the gas-phase dissociation XeF3 → XeF2 + F by B2GP-PLYP-D3(BJ)//ωB97X-D3(BJ) (remark: not checked against measurements) -> energy required to break the bond at T = 0 K -0.02 eV
gaseous WCp(CO)(NO), name: carbonyl(cyclopentadienyl)(nitrosyl)tungsten by PBE0-D3(BJ)//ωB97X-D3(BJ) (remark: not checked against measurements; the double hybrid and the other functionals disagree; a ground state's spin is unsure) -> IE_v 7.18 eV, adiabatic ionization energy (AIE) 7.05 eV
amorphous oxide of In and Zn in the atomic ratio 1:3, Zn atom (bonded to 4 O; 3.45 Å from the defect) at an O vacancy holding one H (charge +1; as H on metal; the missing O was bonded to 1 In and 3 Zn; nearest metals Zn at 1.9 Å, In at 2.1 Å, Zn at 2.3 Å, Zn at 2.8 Å and Zn at 3.2 Å) by HSE06 on r2SCAN geometries (remark: such values missed their lab check; a learned potential made the glass) -> ⁶⁷Zn NQCC (C_Q) 38.7 MHz
methylated amorphous SiO2 as a model for SiOCH, with 2.8 Si–CH3 nm⁻² and 1.4 OH nm⁻², reaction O-H* + Ru(EtCp)2 → O-Ru(EtCp)* + EtCpH (Ru(EtCp)2 = bis(ethylcyclopentadienyl)ruthenium) at a full inhibitor layer of pivalic acid (bound by tBuCOOH + OH* → C5H9O2* + H2O; 0.7 per nm²), 1.45 nm² of surface per supercell by ωB97M-V//r2SCAN+rVV10 (remark: not checked against measurements; one patch of a glass that a learned potential made; the slab may have a lower form) -> TS energy relative to separated reactants 2.01 eV, activation energy Ea referenced to the adsorbed state 2.87 eV, ETS(inhibited) − ETS(uninhibited), each at its best site 0.57 eV, reaction energy with the products still adsorbed, referenced to the separated reactants 1.14 eV, reaction energy from the separated reactants to the separated products 2.39 eV
Ag in Fm-3m, unsupported Ø 0.46 nm nanowire with [100] axial orientation, made, 4 atoms per unit cell, T = 300 K, transport along the wire axis by RPBE on rescaled r2SCAN geometries (remark: not checked against measurements) -> ballistic conductance at E − EF = -0.2 eV 2.95 G₀, ballistic conductance at E − EF = -0.1 eV 2.99 G₀, ballistic conductance at E − EF = +0.1 eV 3.00 G₀, ballistic conductance at E − EF = +0.2 eV 3.01 G₀
amorphous InGaZnO4 of low density (5.53 g/cm³), 96 O atoms, defect-free, quenched sample 5 by LAK on r2SCAN geometries (remark: such values missed their lab check; a learned potential made the glass) -> mean absolute ¹⁷O NQCC (C_Q) over all O nuclei 3.50 MHz, ⟨abs(C_Q)⟩ of ¹⁷O over the 50 sites with 3 metal–O bonds each 4.42 MHz, ⟨abs(C_Q)⟩ of ¹⁷O over the 45 sites with 4 metal–O bonds each 2.42 MHz
*SiF2I2 → *SiFI2 + *F on t-WSi2(112) (tetragonal phase, Si-terminated) by harmonic transition-state theory on RPBE//rev-vdW-DF2 (remark: a lower path, on which other bonds change too, may exist; the reactant is unbound in this method, so this means little) -> 200 °C forward rate constant, log10(k/s⁻¹) 1.5, 300 °C forward rate constant, log10(k/s⁻¹) 3.5, 400 °C forward rate constant, log10(k/s⁻¹) 4.9
gas-phase reaction Se(OSiMe3)2 → Se(OSiMe3) + OSiMe3 by ωB97M-V//PBE0-D3(BJ) (remark: not checked against measurements) -> reaction enthalpy for bond cleavage at 298 K 293.8 kJ mol⁻¹, reaction Gibbs free energy at 298 K and 1 bar 235 kJ mol⁻¹, reaction Gibbs free energy at 500 K and 1 bar 193 kJ mol⁻¹, reaction Gibbs free energy at 700 K and 1 bar 151 kJ mol⁻¹
an intermediate of the gas-phase ligand exchange Ti(N(CH3)2)4 + BH3 → TiH(N(CH3)2)3 + BH2N(CH3)2, singlet, with both the old and the new bonds by r2SCAN-D4//ωB97X-D3(BJ) (remark: not checked against measurements) -> enthalpy at 298 K with respect to the infinitely separated reactants -186.6 kJ mol⁻¹
surface-bound CNH2 on (001)-oriented, Mo/N-terminated beta-phase Mo2N by r2SCAN+rVV10//rev-vdW-DF2 (remark: the same calculation in rev-vdW-DF2 missed its lab check) -> ΔEf (vs. CH4(g), NH3(g), H2(g)) 0.57 eV
zinc oxide ZnO, (V_Zn + Li_Zn) complex, charge -2, spin 1/2, about C1 symmetry, nucleus: Zn with 4 O at 1.93 to 1.99 Å, 3.48 Å from the atom with the most spin by DFT-HSE06 (remark: the isotropic part lacks core polarization) -> ⁶⁷Zn A-tensor principal value closest to zero -1.20 MHz, principal component of A(⁶⁷Zn) with the second-largest absolute value -1.45 MHz, largest-magnitude principal value of the ⁶⁷Zn hyperfine tensor -1.50 MHz
aqueous cleavage of the P-O bond of PO(OH)2-OPO(OH)2 (a cluster model of phosphosilicate glass) by HF with H3O⁺, 3 extra explicit H2O, [preassociated etchant] = 1 M, associative mechanism by PBE0-D3(BJ)/SMD//B3LYP-D4 (remark: this method missed its lab check) -> ΔG of the reactant complex vs. separated reactants (25 °C) -21.9 kJ mol⁻¹, Gibbs energy change at 25 °C on going from the separated reactants to transition state 1 (P-F formation accompanied by 3 H transfers) 59.0 kJ mol⁻¹, ΔG of the first intermediate (adduct) vs. separated reactants at 25 °C 48.3 kJ mol⁻¹, relative Gibbs energy of the adduct INT2 (25 °C, separated reactants as zero) 23.0 kJ mol⁻¹, Gibbs free energy of TS3 (P-O bond cleavage and H transfer) relative to the separated reactants at 25 °C 28.2 kJ mol⁻¹, free energy of the product complex with respect to the isolated reactants at 25 °C -43.4 kJ mol⁻¹
a-InGaZnO (In:Ga:Zn = 4:2:3), O atom (neighbours Zn at 1.88 Å (which has 4 O), Zn at 1.90 Å (4 O), Zn at 1.95 Å (4 O); 2.34 Å from the defect) at interstitial H (charge -1; as H on metal; nearest metals Ga at 1.6 Å, Zn at 2.0 Å, In at 2.7 Å, Zn at 3.0 Å and Zn at 3.3 Å) by HSE06 on r2SCAN geometries (remark: such values missed their lab check; a learned potential made the glass; usually not the lowest form at this charge) -> NQCC C_Q for ¹⁷O -4.02 MHz, asymmetry parameter η of the electric field gradient tensor 0.81
wurtzite GaN with Sr on 25% of the cation sites and Hf on 25% of the cation sites, stress-free, one quasi-random Ga24Sr12Hf12N48 cell by DFT-HSE06 (remark: this method missed its lab check) -> calculated VBM–CBM gap (counting any defect levels) 2.04 eV
hydroxyl-covered monoclinic HfO2(-111) with OH densities of 2.3 nm⁻² (terminal) and 2.3 nm⁻² (bridging), C atom (bonded to O and Mo, and to O of the surface) of intact adsorbed Mo(CO)6, 0.76 nm⁻² coverage by r2SCAN ΔSCF on r2SCAN+rVV10 geometries (remark: not checked against measurements; a bond of the surface opens; less sure, as electrons probably drifted into a level that the hole pulls down) -> core-level C 1s binding-energy shift (relative to C bonded to O and Mo in gaseous hexacarbonylmolybdenum) -1.23 eV, final-state (screening) part of the C 1s shift (relative to C bonded to O and Mo in gaseous hexacarbonylmolybdenum) -1.34 eV
polar orthorhombic (Pca21) HfO2 with Al on 12.5% of the cation sites and compensating vacancies on 3.12% of the O sites, with the dopants filling adjacent cation planes in turn, normal to the polar phase's a axis, stress-free, Hf28Al4O62 cell, single domain, axis 1 the long one and 3 along the polarization as counted from fluorite by DFT (LDA) (remark: not checked against measurements) -> thin-film piezoelectric coefficient d33,f along c, substrate-clamped -11.89 pm/V
one extra H2O molecule (intact or dissociated into two OH groups) in amorphous In-Ga-Zn-O (In:Ga:Zn = 3:1:1), mean over sites beside voids, Fermi level at the conduction band minimum, against water vapour by DD-PBE0 (remark: a learned potential made the glass; not checked against measurements, and a related check on crystals missed; without dispersion) -> formation energy (charge 0, as two hydroxyls) -0.93 eV, formation energy (charge 0, as a whole molecule) -0.44 eV
Ru(0001) surface with a 1/4 ML p(2×2) oxygen adlayer in hcp hollow sites, N atom (bonded to 2 C and Zr; one of 2 alike) of intact adsorbed ZrCp(NMe2)3, 0.99 nm⁻² coverage by r2SCAN ΔSCF on r2SCAN+rVV10 geometries (remark: its lab check passed, but had no case like this; the hole is probably overscreened in this small cell) -> N 1s BE (vs. EF, one-point calibration to experiment) 397.63 eV
nickel silicide NiSi in Pnma, Si substituting for Ni and paired with an Ni self-interstitial, lowest-energy configuration found by RPBE + dilute-defect thermodynamics with r2SCAN vibrations (remark: not checked against measurements) -> base-10 logarithm of the equilibrium number of defects per lattice site at 400 °C in the stoichiometric compound -16.1, base-10 logarithm of the equilibrium number of defects per lattice site at 400 °C in off-stoichiometric material with 0.2 at.% excess nickel -20.7, base-10 logarithm of the equilibrium number of defects per lattice site at 400 °C in off-stoichiometric material with 0.2 at.% excess silicon -10.8
HfO2 (amorphous) between the (111) faces of two platinum electrodes, Pt atom (bonded to 9 Pt at 2.72 to 2.85 Å; in the electrode's outer plane) in a stack by DFT-r2SCAN (remark: one small model of the interface; the stack has a lower, rebuilt form) -> Bader partial charge q of platinum (ground state) -0.04 e
CaF2 in Fm-3m, vacancy of Ca next to a vacancy of F, charge -1, atom: Ca with 8 F at 2.25 to 2.42 Å, 3.8 Å from the defect by PBEsol ΔSCF on r2SCAN geometries (remark: such values missed their lab check, which had only other elements) -> Ca 2p BE shift vs. pristine crystal -0.69 eV
beta-Si3N4, point defect P_N, charge -1, spin 1/2, on the N site with 3 Si at a mean 1.74 Å, about C1 symmetry, nucleus: N with 3 Si at 1.70 to 1.75 Å, 1.75 Å from the atom with the most spin by DFT-HSE06 (remark: this charge is never the stable one) -> smallest-magnitude principal value of the ¹⁴N hyperfine tensor 75.8 MHz, ¹⁴N HFC principal value Aii (second largest in magnitude) 76.2 MHz, largest-magnitude principal component of the nitrogen-14 hyperfine interaction 86.3 MHz, core-polarization contribution to the ¹⁴N isotropic hyperfine coupling constant -1.77 MHz
gaseous SiMe2(SMe), name: (methanethiolato)dimethylsilicon by binary-encounter-Bethe (BEB) theory on Hartree-Fock orbitals with an ωB97M-V threshold (remark: not checked against measurements) -> electron-impact total ionization cross section (TICS) at 8 eV 0.221 Å², electron-impact total ionization cross section (TICS) at 10 eV 0.687 Å², electron-impact total ionization cross section (TICS) at 12 eV 1.49 Å², electron-impact total ionization cross section (TICS) at 15 eV 3.14 Å², electron-impact total ionization cross section (TICS) at 20 eV 6.85 Å², electron-impact total ionization cross section (TICS) at 30 eV 11.9 Å²
anatase polymorph of TiO2 with 2 Zn and 4 Ta incorporated substitutionally at Ti sites for every 12 formula units, relaxed to zero stress, lowest-energy configuration sampled by r2SCAN+rVV10 (remark: this method missed its lab check; these methods wrongly put other TiO2 phases below rutile) -> ΔE vs. rutile 34.8 meV per formula unit